DFT results

Na3Tl3CrBr8 in C2/m
functional: r2SCAN+U+rVV10
m$_h$* (6° from a): 3.5 m_0
hole effective mass along the b axis: 9.8 m_0
m$_h$* (6° from c*): 12 m_0

YAgOS in Pcca, No. 54
functional: r²SCAN
m*$_h$,a: 0.80 m_0
hole effective mass along [001]: 1.3 m_0
hole effective mass along the b axis: 2.3 m_0

strontium yttrium oxide in Cmcm, No. 63
functional: r²SCAN
hole effective mass along [001]: 1.2 m_0
m*$_h$,a: 9.4 m_0
hole effective mass along the b axis: 17 m_0

In$_3$AsO$_7$ in C222$_1$, No. 20
functional: r²SCAN
m*$_h$,a: 0.80 m_0
hole effective mass along [001]: 1.7 m_0
hole effective mass along the b axis: 5.6 m_0

LiY$_5$Mo$_2$O$_{12}$ in Cm, No. 8
functional: r2SCAN+U
m$_h$* (19° from a): 38 m_0

Bi$_2$O$_2$(C$_4$O$_4$) in C2/m, No. 12
functional: r2SCAN+rVV10
hole effective mass along the b axis: 0.46 m_0
m$_h$* (33° from c*): 0.57 m_0
m$_h$* (33° from a): 5.6 m_0

CoPaNpS$_4$ in P$\bar{1}$, No. 2
functional: r²SCAN
m* of holes at 15° from the normal to (100): 0.66 m_0
hole effective mass at 8 degrees from the crystallographic c direction: 1.4 m_0
hole mass 5° off the (010) normal: 3.6 m_0

Pb$_4$GeS$_5$ in I4, No. 79
functional: r2SCAN+rVV10
hole effective mass m$_h$* in the (001) plane: 0.22 m_0
hole effective mass along [001]: 0.32 m_0

InTaVO$_6$ in C2/c, No. 15
functional: r2SCAN+U
hole effective mass along the b axis: 7.0 m_0
hole mass along an axis tilted 12° from [10$\bar{1}$]: 12 m_0
hole mass along an axis tilted 21° from [101]: 22 m_0

ordered RaBr$_{0.5}$Cl$_{1.5}$ in P$\bar{4}$m2, No. 115
functional: r2SCAN+rVV10
hole effective mass m$_h$* in the (001) plane: 1.4 m_0
hole effective mass along [001]: 21 m_0

Na$_4$SnGe$_2$S$_6$ in C2, No. 5
functional: r²SCAN
[101] hole mass: 1.4 m_0
hole mass along an axis tilted 8° from [10$\bar{1}$]: 5.7 m_0
hole effective mass along the b axis: 5.9 m_0

FrTaN$_2$ in I$\bar{4}$2d, No. 122
functional: r²SCAN
hole effective mass m$_h$* in the (001) plane: 0.59 m_0
hole effective mass along [001]: 0.60 m_0

Nb$_2$OF$_8$ in P2/c, No. 13
functional: r2SCAN+rVV10
hole effective mass along the b axis: 19 m_0
hole mass along an axis tilted 22° from [101]: 40 m_0

C$_7$H$_8$O$_2$S in P2$_1$/c, No. 14
functional: r2SCAN+rVV10
hole effective mass along [001]: 5.7 m_0
hole effective mass along the b axis: 10 m_0

TiV2Cl6 in C2/m
functional: r2SCAN+U+rVV10
hole effective mass along the b axis: 6.8 m_0

PdHfSe$_2$ in P2$_1$/c, No. 14
functional: r2SCAN+rVV10
m$_h$* (6° from c*): 0.34 m_0
m$_h$* (6° from a): 0.72 m_0
hole effective mass along the b axis: 2.2 m_0